crystal & space group & system & method & remark & result \\
\hline
SiH$_{3}$SiH$_{2}$* on Ni/Si-terminated NiSi(111) bearing 0.6 pre-adsorbed 1,4-diisopropyl-1,4-diazabutadiene (iPr-dad) molecules per nm² & - & 1.54 nm² cell, iPr-dad: 1,4-diisopropyl-1,4-diazabutadiene & optB88-vdW//rev-vdW-DF2 & the same calculation in rev-vdW-DF2 missed its lab check on clean surfaces & ΔE$_{f}$ [SiH$_{4}$(g)/H$_{2}$(g) reference] -1.09 eV \\
anatase (TiO$_{2}$) & - & Zn replacing Ti (ZnTi), in the q = 0 charge state & r²SCAN & metastable, as the same atoms form a lower defect & QTAIM charge of a single O atom 1.9 Å away from the defect centre -1.14 e; mean Bader charge per atom for 2 O atoms lying 2.0 Å from the defect center -1.15 e; QTAIM charge of a single O atom 2.1 Å away from the defect centre -1.14 e; QTAIM charge of a single O atom 2.2 Å away from the defect centre -1.14 e; QTAIM charge of a single O atom 2.6 Å away from the defect centre -0.64 e; mean Bader charge per atom for 3 Ti atoms lying 3.0 Å from the defect center 2.34 e \\
surface reaction CH$_{3}$OH(ads) → CH$_{2}$OH(ads) + H(ads) on Ru(10$\bar{1}$5) precovered with 1.8 ethylcyclopentadienyl groups per nm² & - & surface cell area 1.69 nm² & optB88-vdW//rev-vdW-DF2 & not checked against measurements & reaction energy at infinite separation of the adsorbed species -0.27 eV \\
hydroxylated wurtzite ZnO(10$\bar{1}$0) with 3.0 on-top OH, 3.0 μ-OH and 3.0 H$_{2}$O per square nanometre & - & C atom (in CHO2; bonded to H and 2 O) of reacted HCOOH (split into CHO2 (on Zn) and H (on O)), θ = 0.75 nm⁻² & r²SCAN on r²SCAN+rVV10 geometries & other products may be lower; less sure, as electrons probably drifted into a level that the hole pulls down & Bader charge on C in the core-hole state, including the charge of the hole 0.49 e; adsorbate's uptake of Bader electrons in response to core ionisation (overstates the charge transfer) 0.35 \\
HfZrO4 & Pc & Au on Hf's site, net spin 1 μB at charge 0 and 0 μB at charge -1 & HISS + one-dimensional multiphonon theory with HSE06 coupling & the host also self-traps holes; near or past the s-wave limit, so it only shows fast capture; depends on where the coupling is taken; such values missed their lab check badly, and real capture can be far faster & direct nonradiative multiphonon hole capture cross section at T = 300 K, initial charge state -1 9.2e-15 cm² \\
gas-phase dissociative electron attachment e⁻ + YH(NMe2)2 → YH(NMe2)⁻ + NMe2 & - & - & CCSD(T)//ωB97X-D3(BJ) & not checked against measurements & reaction threshold energy from thermochemistry at 0 K 2.81 eV \\
reaction Ir(MeCp)(cod)* → Ir(cyclo[CCH2CH2CHCHCH2CH2CH])(MeCp)* + H* on Ir(211) precovered with 5.5 H per nm² & - & 1.82 nm² cell, cod: 1,5-cyclooctadiene & harmonic transition-state theory on RPBE//rev-vdW-DF2 & the barrier may be far too high, as the path may not begin at the reactant's lowest pose; any barrier to entering the layer is left out; may be too fast, as any rise to the separated fragments isn't counted & log₁₀ of the reaction probability per gas-surface collision at 300 °C, without blocking by the layer -16.0 \\
tetragonal Ti$_{2}$CN & I4$_{1}$/amd & vacancy-mediated migration of Pd, ordered alloy, substitutional on the Ti site, paired with a Ti vacancy & r²SCAN & - & q$_{Bader}$(Pd) at the transition state 0.32 e; transition-state palladium magnetic moment 0 μB; relaxation volume at the saddle point 7.8 Å^3; d$_{min}$(Pd-C) at the TS 2.05 Å; d$_{min}$(Pd-N) at the TS 2.14 Å; d$_{min}$(Pd-Ti) at the TS 2.48 Å \\
elementary step MoOCl$_{4}$* → MoCl$_{4}$* + O* on H-covered Mo(110) with 5.3 preadsorbed H atoms per nm² & - & surface cell area 1.12 nm² & RPBE//rev-vdW-DF2 & the saddle has no imaginary mode on a rigid slab; any barrier to entering the layer is left out; the top lies below the separated reactants or products & TS energy vs. gas-phase reactant -3.63 eV \\
β-Si$_{3}$N$_{4}$ (10$\bar{1}$0) surface without adsorbates & - & surface N atom (bonded to 3 Si, and to Hf of the adsorbate; 0.2 Å above the adsorbate-free surface's top heavy atom) beside reacted Hf(NMe2)4 (split into C6H17HfN3 (on N and Si), H (on N) and C2H6N (on Si)), θ = 0.76 nm⁻² & r²SCAN ΔSCF on r²SCAN+rVV10 geometries & its lab check passed, but had no case like this; other products may be lower & binding energy E$_{b}$ of the nitrogen 1s level with respect to the vacuum level of the surface without adsorbates (calibrated to one measured line) 404.54 eV; ΔE$_{B}$(N 1s) relative to the substrate line 1.03 eV; initial-state component of the N 1s binding energy shift with respect to the substrate line 1.22 eV; final-state (screening) contribution to the N 1s binding energy shift from the substrate line -0.19 eV \\
gaseous BHEt & - & name: ethylhydridoboron & binary-encounter-Bethe (BEB) theory on G0W0 levels//ωB97X-D3(BJ) & this method missed its lab check & peak electron-impact total ionization cross section (TICS) 8.68 Å² \\
trigonal Ta$_{2}$C & P$\bar{3}$m1 & interstitial B (B$_\text{i}$), p(B$_{2}$H$_{6}$) = p(H$_{2}$) = 1 bar, assuming no compound formation & r²SCAN & not checked against measurements; beyond the dilute limit, so only a formal value & base-10 logarithm of the solid solubility of boron at 100 °C in atoms per matrix atom 1.7; base-10 logarithm of the solid solubility of boron at 400 °C in atoms per matrix atom 3.2; base-10 logarithm of the solid solubility of boron at 800 °C in atoms per matrix atom 3.9 \\
hexagonal V$_{2}$AlC & P6$_{3}$/mmc & Au hopping between interstitial positions & optB86b-vdW on r²SCAN geometries & not checked against measurements & barrier to migration parallel to the (001) plane 0.25 eV; E$_{m}$ (3D), upper bound 8.20 eV; formation energy of the highest transition state for Au migration, referenced to bulk Au 3.15 eV \\
OH- and H-passivated Si(100)-2×1 (one of each per dimer, OH lining one side of the row and H the other) & - & C atom (in a molecule with no bond to the surface; bonded to N and 2 C; C-N 1.37 Å, C-C 1.40 to 1.41 Å) of intact adsorbed benzotriazole, θ = 0.85 nm⁻² & r²SCAN ΔSCF on r²SCAN+rVV10 geometries & not checked against measurements; the surface is metastable, as it has a lower form & core-level C 1s binding-energy shift (relative to C bonded to N and 2 C in gaseous benzotriazole, 1.38, 1.40 and 1.41 Å from its heavy neighbours) -0.44 eV; initial-state part of the C 1s shift (relative to C bonded to N and 2 C in gaseous benzotriazole, 1.38, 1.40 and 1.41 Å from its heavy neighbours) 0.75 eV; final-state (screening) part of the C 1s shift (relative to C bonded to N and 2 C in gaseous benzotriazole, 1.38, 1.40 and 1.41 Å from its heavy neighbours) -1.19 eV \\
intermediate of the gas-phase ligand exchange TiHCpCl2 + BH3 → TiH2CpCl + BH2Cl & - & singlet state, after bond formation but before bond cleavage & ωB97X-D3(BJ) & - & r_Ti–Cl (bond cleaved in the reaction) 2.48 Å; bond order (Mayer) of the Ti–Cl bond broken on going from reactants to products 0.49; r_B–H (bond cleaved in the reaction) 1.25 Å; bond order (Mayer) of the B–H bond broken on going from reactants to products 0.70; r(Ti–H) for the bond made in the reaction 1.95 Å; Mayer bond order of the Ti–H bond formed in the reaction 0.26 \\
the reaction Ru(C6H6)(chd)* → Ru(cyclo[CH2CHCHCHCHCH])(C6H6)* + H* on Al-terminated RuAl(100) precovered with 1.2 chd per nm² & - & 1.61 nm² cell, chd: 1,3-cyclohexadiene & harmonic transition-state theory on optB88-vdW//rev-vdW-DF2 & the same calculation in rev-vdW-DF2 missed its lab check on clean surfaces' barriers; may be too fast, as any rise to the separated fragments isn't counted & log10 k$_{fwd}$ (s⁻¹) at 200 °C 0.1; log10 k$_{fwd}$ (s⁻¹) at 300 °C 2.2; log10 k$_{fwd}$ (s⁻¹) at 400 °C 3.7; log₁₀ of the reaction probability per gas-surface collision at 300 °C, without blocking by the layer -7.2 \\
polar orthorhombic HfO$_{2}$ & Pca2$_{1}$ & pair made of Ti replacing Hf and an O self-interstitial (Ti$_\text{Hf}$–O$_\text{i}$), charge +1, spin 1/2, about C1 symmetry, nucleus: O with 1 Ti at 1.99 Å and 2 Hf at 2.09 to 2.12 Å, 3.34 Å from the atom with the most spin & HSE06 & this charge is never the stable one; the electron may be partly the host's own & principal component of A(¹⁷O) with the smallest absolute value -0.34 MHz; ¹⁷O principal hyperfine coupling constant (middle by magnitude) -0.49 MHz; principal component of A(¹⁷O) with the largest absolute value -10.9 MHz; core spin-polarisation contribution to A$_{iso}$(¹⁷O) 2.80 MHz \\
amorphous InZnO_x (In/Zn = 1/2) & - & In atom (bonded to 5 O; 3.13 Å from the defect) at interstitial H (charge -1; as a hydroxyl; nearest metals Zn at 2.4 Å, Zn at 2.5 Å, Zn at 2.5 Å, Zn at 2.5 Å and In at 3.1 Å) & LAK on r²SCAN geometries & such values missed their lab check, which had only other elements; a learned potential made the glass; it may ionize in a larger cell; metals trap two of the electrons, and in HSE06 such forms are almost never as stable as charge +1; includes a lasting rearrangement of the glass; the sign means little, as η is near 1 & C_Q (e²qQ/h) of ¹¹⁵In 189 MHz \\
Si vacancy near the interface between SiO$_{2}$ and relaxed Si$_{0.25}$Ge$_{0.75}$(001) & - & 8.0 Å deep in Si$_{0.25}$Ge$_{0.75}$ from interface 1, site coordinated by 3 Ge and 1 Si & HSE06 & one site in one model; one charge is only metastable; includes a wider rearrangement of the stack; the carrier is trapped on other atoms nearby; not converged with the cell's size; this method missed its lab check & position of the vertical +1 → 0 level above the top of the valence band of Si$_{0.25}$Ge$_{0.75}$ 0.01 eV; Franck-Condon relaxation energy in charge state 0 after the vertical transition from +1 0.15 eV; position of the vertical 0 → +1 level above the top of the valence band of Si$_{0.25}$Ge$_{0.75}$ -0.35 eV; Franck-Condon relaxation energy in charge state +1 after the vertical transition from 0 0.20 eV; ΔQ (+1/0) 4.1 amu^½ Å \\
wurtzite AlN & P63mc & Be on Al's site next to C on N's site, in its lowest form at each charge & DD-r²SCAN & not checked against measurements & (0/-1) level relative to the valence band maximum 2.20 eV; linear pressure coefficient of ε(0/-1) − E$_{VBM}$ -2 meV/GPa; pressure dependence of the (0/-1) level depth below E$_{C}$, d(E$_{C}$ − E$_{T}$)/dP 46 meV/GPa \\
wurtzite Al0.75Sc0.25N with Zn on 2.08% of the cation sites and Zr on 2.08% of the cation sites & - & stress-free, one quasi-random Al34Sc12ZrZnN48 cell, lowest unconstrained path found for polarization reversal in 48 formula units & r²SCAN+rVV10 & - & V‡ per cation site 22.95 Å^3; (c/a)_TS 1.534; calculated energy gap (at the transition state) 3.10 eV \\
bilayer of MoSiGeN4 (N-Si-N-Mo-N-Ge-N from the bottom) sliding from AbBcBbA BcCaCcB to AbBcBbA CaAbAaC stacking & - & registry given bottom first, anions in caps & optB86b-vdW & not checked against measurements; this method probably binds layers somewhat too strongly & interlayer binding energy (in AbBcBbA CaAbAaC stacking) 26.56 meV/Å²; sliding barrier (out of AbBcBbA CaAbAaC stacking) 16.06 meV per unit cell; sliding barrier per area (out of AbBcBbA CaAbAaC stacking) 2.127 meV/Å²; sliding barrier (out of AbBcBbA BcCaCcB stacking) 10.44 meV per unit cell \\
α-cristobalite SiO$_{2}$(101) with an F coverage of 4.9 nm⁻² & - & ligand transfer F* + B(CH3)3 → CH3* + BF(CH3)2, which hands CH3 to a top Si atom (originally bonded to 3 O and 1 F), 1.63 nm² surface cell & transition-state theory on RPBE//r²SCAN+rVV10 & r2SCAN+rVV10 missed its lab check on barriers & log10 of the reaction rate per free site (s⁻¹) from the gas at 1 Torr and 150 °C -28.9; log10 of the reaction rate per free site (s⁻¹) from the gas at 1 Torr and 250 °C -23.5; log10 of the reaction rate per free site (s⁻¹) from the gas at 1 Torr and 350 °C -19.9 \\
monoclinic Ga$_{2}$O$_{3}$ & - & pair made of N replacing O and a Ga monovacancy (NO–VGa), 4 O around the Ga site (mean 1.84 Å) and 3 Ga around the O site (mean 1.87 Å), M = 0 μ_B for charge -2, 1 μ_B for charge -3 & DD-r²SCAN & one charge is never the lowest (negative U); a lower electronic state was found; the pair isn't bound at some charges; such values missed their lab check & relaxation energy in charge state -2, from the equilibrium geometry of charge state -3 2.25 eV \\